Computed values

When trigonal RbLiNbF6 (No. 163) is calculated with r2SCAN, the volume is 16.9 Å³ per atom.
We ran r²SCAN+rVV10 on trigonal NaSc2I6 (No. 163) and found that its volume is 36.6 Å³ per atom.
We ran r2SCAN on tetragonal ordered IrGa0.2Al0.8 (No. 123) and found that its volume is 13.5 Å³ per atom.
When Nd3Ni6Ga2 (Im-3m) is calculated with r2SCAN, the volume is 16.6 Å³ per atom.
When NbFe2Pt (P4/mmm) is calculated with r2SCAN, the volume is 13.9 Å³ per atom.
When triclinic Hg2CdMnO6 (No. 2) is calculated with r²SCAN+U, the volume is 15.2 Å³ per atom.
We ran r²SCAN+rVV10 on tetragonal Pd2SBr2 (No. 141) and found that its volume is 28.6 Å³ per atom.
We ran r²SCAN+U on monoclinic NaGaNpO5 (No. 15) and found that its volume is 14.3 Å³ per atom.
We ran r²SCAN+U on tetragonal CuPd2F6 (No. 136) and found that its volume is 13.0 Å³ per atom.
When CuTaNbTe4 (Pm) is calculated with r2SCAN, the volume is 24.8 Å³ per atom.
When monoclinic Na3TcBr7 (No. 8) is calculated with r²SCAN+rVV10, the volume is 28.4 Å³ per atom.
We ran r2SCAN on monoclinic Ti4Fe2Ga5 (No. 10) and found that its volume is 15.1 Å³ per atom.
We ran r2SCAN on tetragonal Sr2YCu3O6 (No. 123) and found that its volume is 13.7 Å³ per atom.
When orthorhombic Y3Pd (No. 63) is calculated with r2SCAN, the volume is 28.1 Å³ per atom.
When H2Te (P21/m) is calculated with r²SCAN+rVV10, the volume is 19.2 Å³ per atom.
We ran r2SCAN on In5Al (P4/mmm) and found that its volume is 24.6 Å³ per atom.
We ran r2SCAN on orthorhombic La3NiGa8Al2 (No. 47) and found that its volume is 20.3 Å³ per atom.
We ran r²SCAN+rVV10 on C18H15NO4 (P-1) and found that its volume is 8.9 Å³ per atom.
We ran r2SCAN on monoclinic Sc3CoSi3 (No. 12) and found that its volume is 16.6 Å³ per atom.
We ran r2SCAN on orthorhombic Mn3CoP2 (No. 26) and found that its volume is 11.8 Å³ per atom.
We ran r²SCAN+rVV10 on tetragonal Y2MgSb4 (No. 115) and found that its volume is 28.0 Å³ per atom.
When monoclinic K2WBr4Cl2 (No. 12) is calculated with r²SCAN+U+rVV10, the volume is 29.1 Å³ per atom.
When orthorhombic Zr5Ti (No. 38) is calculated with r2SCAN, the volume is 22.5 Å³ per atom.
We ran r2SCAN on cubic CaYMgAl (No. 216) and found that its volume is 26.2 Å³ per atom.
We ran r2SCAN on hexagonal YPdAs (No. 186) and found that its volume is 19.9 Å³ per atom.
When monoclinic Ag4Au2Bi3 (No. 12) is calculated with r2SCAN, the volume is 22.4 Å³ per atom.
We ran r²SCAN+rVV10 on rhombohedral NaTaBr6 (No. 148) and found that its volume is 29.8 Å³ per atom.
We ran r2SCAN on CrNi6Rh2 (C2/m) and found that its volume is 11.6 Å³ per atom.
When CsLi3Y2S5 (Cmcm) is calculated with r2SCAN, the volume is 22.7 Å³ per atom.
We ran r2SCAN on orthorhombic Sc5AgIn6 (No. 71) and found that its volume is 22.0 Å³ per atom.
When La8Ir3PtTe4 (R-3m) is calculated with r²SCAN+rVV10, the volume is 30.1 Å³ per atom.
When trigonal CeNiNpO6 (No. 163) is calculated with r²SCAN+U, the volume is 13.4 Å³ per atom.